Simulation summary

DFT (PBEsol) gives a neutral Ge vacancy in a sheet of AlGeTe3 (40-atom cell) (remark: doubtful: the moment doesn't fit the electron count, so bands are partly filled on this k-mesh) a total spin magnetic moment of the cell of 0.859 μB and a largest local spin magnetic moment μ_spin of 0.051 μB.
r2SCAN meta-GGA predicts that Ge substituting for Si in CrB-type YSi in Cmcm (1 in 16) has a DOS within ~0.4 eV of E_F of 0.490 states/eV per atom.
PET-MAD-S 1.6 (machine-learned potential) gives LaPtGe3 in P2/m, monoclinic (remark: without LO-TO splitting) a highest Γ-point phonon frequency of 253 cm-1.
HSE06 hybrid DFT predicts that Rh4CoNi5 in C2/m, monoclinic has a net magnetic moment μ of 1.13 μ_B/atom.
HSE06 hybrid DFT predicts that the point defect Hg_Al (next to 1 As and 3 P) in In2AlPAs2 in P3m1, trigonal (1 in 8) has a calculated widest band gap in the vicinity of the Fermi level of 1.055 eV and a calculated E_gap (HOMO-LUMO) of 0.000 eV.
DFT-LDA gives Ag5Cu4 in I4/mmm, tetragonal (remark: doubtful: it includes the strain energy of another functional's geometry) a formation energy from the elements of 0.05 eV atom⁻¹.
HISS predicts that the (010) facet of Cs2AgCuO4 in Amm2, orthorhombic (13.0 Å film) (remark: doubtful: it includes the strain energy of another functional's geometry) has a surface formation energy of 0.17 J/m^2.
MGGAC gives the point defect Pd_Ni in Ru3NiAl4 in Pmmm, orthorhombic (1 in 4) a DOS within ~0.4 eV of E_F of 0.454 states/eV per atom.